Formula & Symmetry & Case & Method & Remark & Formation enthalpy [eV/atom] \\
\hline
TiW$_{2}$Mn & P4/nmm, No. 129 & - & DFT (PBEsol) & - & -0.13 \\
NbVC2 & Pmmm & 3 + 3 superlattice & rMS-RPBEl & - & -0.48 \\
Ca$_{2}$Pd$_{2}$Al$_{2}$SiGe & Pm, No. 6 & 1/1 SL & DFT (PBEsol) & - & -0.62 \\
Ga6N3P2As & Pm & - & DFT (r2SCAN) & - & -0.35 \\
Zr$_{2}$CoNiGe$_{2}$ & P2$_{1}$/c, No. 14 & 2/2 SL & DFT (PBEsol) & - & -0.82 \\
Mg$_{2}$Cd$_{2}$Hg$_{2}$S$_{4}$TeSe & Cm, No. 8 & 2/2 SL & DFT (PBEsol) & - & -0.64 \\
In$_{4}$SbAs$_{2}$P & Cm, No. 8 & 1/1 SL & DFT (PBEsol) & - & -0.13 \\
Mg$_{2}$Y$_{3}$Al & P$\bar{3}$m1, No. 164 & - & hybrid DFT (HSE06) & doubtful: it includes the strain energy of another functional's geometry & -0.29 \\
MgZnPd$_{6}$Cu$_{4}$ & P$\bar{3}$m1, No. 164 & 2/2 SL & DFT (r2SCAN) & - & -0.36 \\
YLu & P$\bar{6}$m2, No. 187 & 1/1 SL & DFT (r2SCAN) & - & 0.02 \\
Mn$_{2}$FeCo & C2/m, No. 12 & 2/2 SL & MACE-MPA-0 (machine-learned potential) & - & 0.03 \\
Hf$_{2}$WAl$_{2}$Ga & C2/m, No. 12 & - & rMS-RPBEl & - & -0.36 \\
Ni2AlB2 & Cmmm & - & r²SCAN-L & doubtful: it includes the strain energy of another functional's geometry & -0.21 \\
V2InC & P63/mmc & - & SCAN & doubtful: it includes the strain energy of another functional's geometry & -0.45 \\
CoPt$_{2}$ & I4/mmm, No. 139 & - & RPA@PBEsol & doubtful: it includes the strain energy of another functional's geometry & -0.18 \\
Nb$_{3}$TaTiMo$_{2}$ & R3m, No. 160 & 1/1 SL & DFT (LDA) & doubtful: it includes the strain energy of another functional's geometry & -0.06 \\
Fe4MnCoPt4Ni2 & P4mm & 2 + 2 superlattice & DFT (r2SCAN) & - & -0.24 \\
Ni$_{6}$CuAu & P2/c, No. 13 & 2/2 SL & DFT (PBEsol) & - & 0.06 \\
PdAu4 & Immm & - & hybrid DFT (HSE06) & doubtful: it includes the strain energy of another functional's geometry & -0.08 \\
TaNi$_{3}$AlGa & Pmmm, No. 47 & 2/2 SL & DFT (r2SCAN) & - & -0.43 \\
InCrFBrCl & Pmmm, No. 47 & 1/1 SL & DFT (r2SCAN) & - & -1.53 \\
Ca$_{4}$Pt$_{4}$AlCd & Pmmn, No. 59 & 2/2 SL & DFT (PBEsol) & - & -0.86 \\
Nb$_{6}$TeS & F4$_{1}$32, No. 210 & 2/2 SL & r²SCAN+SOC & - & -0.21 \\
MgIrRuCoC & Pmmm, No. 47 & 1/1 SL & DFT (r2SCAN) & - & -0.03 \\
MgNbFeCo & P4/mmm & 2 + 2 superlattice & hybrid DFT (HSE06) & - & 0.34 \\
Ti$_{2}$W$_{2}$S$_{5}$Se$_{3}$ & Cm, No. 8 & - & rev-vdW-DF2 & - & -0.96 \\
Ca$_{2}$Pt$_{2}$Al & Immm, No. 71 & - & DFT (PBEsol) & - & -0.96 \\
ZrTiAl6 & P4/nmm & 2 + 2 superlattice & PET-OMat-S (machine-learned potential) & - & -0.43 \\
Fe$_{4}$RbKSe$_{4}$ & P4/nmm, No. 129 & 2/2 SL & PET-OMat-S (machine-learned potential) & - & -0.46 \\
Mg2YLuAu4Zn4 & P2/c & 2 + 2 superlattice & SevenNet-l3i5 (machine-learned potential) & - & -0.56 \\
MgCo2In & P4/mmm & - & RPA@r²SCAN & - & 0.13 \\
CaCe$_{3}$Se$_{2}$S$_{2}$ & Pmm2, No. 25 & 2/2 SL & DFT (PBEsol) & - & -1.93 \\